MgZn2CdO4 (space group Pm); DFT-PBEsol; bulk modulus B<sub>0</sub>: 125 GPa